DFT results

PBEsol predicts that a two-dimensional crystal of TiSnS₂Se₂ has a formation energy of -0.7 eV/atom.
PBE gives Li4NaF5 (space group R-3m) a formation energy of -2.9 eV/atom.
PBE gives Nd₅Cr₂C₆ (space group R3̄m) a formation energy of 0.4 eV/atom.
MACE-MPA-0 (machine-learned potential) predicts that Pb₂SnHgTe₄ (space group Imm2) has a formation energy of -0.3 eV/atom.
MACE-MPA-0 (machine-learned potential) predicts that Ag2PbSi (space group P63/mmc) has a formation energy of 0.5 eV/atom.
r²SCAN gives zinc metagermanate ilmenite a formation energy of -1.8 eV/atom.
PBE gives YCu4Al8 (space group I4/mmm) a formation energy of -0.3 eV/atom.
PET-OMAD-S (machine-learned potential) gives SbB₅N₆ (space group P6̄m2) (remark: doubtful: it includes the strain energy of another functional's geometry) a formation energy of 0.6 eV/atom.
PBEsol gives TiGe (space group F4̄3m) a formation energy of 0.5 eV/atom.
r²SCAN gives A15 Cr₃Pt (space group Pm3̄n) (optimized from Pm-3n) a formation energy of 0.2 eV/atom.
PBE gives FeCo2Pt (space group Fm-3m) a formation energy of 0.0 eV/atom.
PBEsol predicts that Ag₂SnCl₆ (space group Fm3̄m) has a formation energy of -0.5 eV/atom.
PBE gives Zr₅CrSb₉ (space group P4/n) a formation energy of -0.5 eV/atom.
r²SCAN predicts that TaNbO5 (space group P1) (P1 order with 33% unlike pairs) (remark: doubtful: it includes the strain energy of another functional's geometry) has a formation energy of -2.9 eV/atom.
PET-OMat-S (machine-learned potential) gives MnCoAlSi (space group F4̄3m) a formation energy of -0.5 eV/atom.
WC predicts that ZrMoPd6 (space group Pmm2) (remark: doubtful: it includes the strain energy of another functional's geometry) has a formation energy of -0.4 eV/atom.
r²SCAN gives MnNbO₄ (space group Cmmm) (remark: not the ground state; doubtful: it includes the strain energy of another functional's geometry) a formation energy of -2.5 eV/atom.
r²SCAN predicts that HfWN₂ (space group P6̄) (remark: doubtful: it includes the strain energy of another functional's geometry) has a formation energy of -1.2 eV/atom.
SCAN predicts that HfTa₃N₄ (space group P6̄m2) (remark: doubtful: it includes the strain energy of another functional's geometry) has a formation energy of -1.4 eV/atom.
PBEsol gives La₂LuTaO₇ (space group Cmmm) (remark: doubtful: it includes the strain energy of another functional's geometry) a formation energy of -3.3 eV/atom.
r2SCAN+rVV10 gives SiIn (space group F4̄3m) (remark: doubtful: it includes the strain energy of another functional's geometry) a formation energy of 0.5 eV/atom.
PBE gives ordered TiTa₀.₅Nb₀.₅O₄ (space group C2/m) a formation energy of -2.8 eV/atom.
MS2 predicts that ordered Sc₀.₅In₀.₅N (space group Pmmn) has a formation energy of -0.9 eV/atom.
PBE predicts that HfGe₄SiN₈ (space group R3m) has a formation energy of -0.4 eV/atom.
PBEsol gives cubic perovskite SnHfO₃ (remark: doubtful) a formation energy of -2.5 eV/atom.
MS2 gives W₂MoO₉ (space group Cmmm) (remark: doubtful: it includes the strain energy of another functional's geometry) a formation energy of -2.1 eV/atom.
r²SCAN gives Pd₂NBr (space group P4₂) (remark: doubtful: it includes the strain energy of another functional's geometry) a formation energy of 0.3 eV/atom.
MACE-MPA-0 (machine-learned potential) gives Cs2AuInI6 (space group P4/mmm) a formation energy of -1.0 eV/atom.
r²SCAN gives In₅Al₂P₄As₃ (space group R3m) (remark: doubtful: it includes the strain energy of another functional's geometry) a formation energy of -0.4 eV/atom.
PBE gives BiNbSi₂ (space group P6₃mc) (remark: doubtful: it includes the strain energy of another functional's geometry) a formation energy of 0.7 eV/atom.
SevenNet-0 (machine-learned potential) gives NbPtSSe₃ (space group P3m1) (remark: doubtful: it includes the strain energy of another functional's geometry) a formation energy of -0.6 eV/atom.
LAK gives Sr₂HfNbO₆ (space group P4/mmm) (remark: doubtful: it includes the strain energy of another functional's geometry) a formation energy of -3.4 eV/atom.